Simulation summary

pristine RuAl(110), C atom (bonded to 3 H and N; one of 6 alike) of intact adsorbed HfCp(NMe2)3, coverage 1.00 per nm²
functional: RPBE ΔSCF on r2SCAN+rVV10 geometries
remark: not checked against measurements; partly dissociated, with a bond stretched by over 18%; at best metastable, as a reacted form is lower
EB(C 1s) + Φ(adsorbate-free surface) − EB(C 1s, C bonded to 3 H and N in gas-phase HfCp(NMe2)3): -0.64 eV

oxygen interstitial impurity at the Σ75 asymmetric boundary in bcc molybdenum ((3 -4 0)/(2 -11 10), 52.2° misorientation), site ranked 11 of 142 from the most stable by a learned potential, 0.67 solute atoms per nm²
functional: LAK + Landauer transport
remark: the same calculation in r2SCAN missed its lab check on pure metals' clean boundaries
solute contribution to the specific grain boundary resistance: 0.068 fΩ m²
Sharvin-corrected specific resistance: 1.07 fΩ m²
mean reflection coefficient for electrons arriving from the (3 -4 0) grain: 55.1 %
mean reflection coefficient for electrons arriving from the (2 -11 10) grain: 54.4 %
G/A (Landauer): 0.5138 ×10¹⁵ S/m²

boron-doped SiGe (F-43m) with a dopant concentration of 3.7×10²⁰ atoms/cm³ (1.56% of the germanium replaced), ordered alloy, periodic array of neutral dopants, at the undoped r2SCAN lattice, no spin-orbit coupling
functional: r2SCAN
remark: the same calculation in HSE06 missed its lab check
hole optical mass from rigid-band filling of the pure host to the same carrier concentration: 0.298 m0
unscreened plasmon energy of the undoped host at matched hole density in the rigid-band approximation (RBA): 1.30 eV

unsupported (010) nanosheet comprising 6 cationic layers of m-HfO2 (P21/c), with 2 HCl taken up on each face per 26 Å² cell
functional: one-shot HSE06 on r2SCAN+rVV10 orbitals and geometries
remark: this method missed its lab check; sensitive to the arrangement of H; the k-mesh can miss a band edge
ionisation potential from the bulk valence band maximum averaged over the two faces: 9.18 eV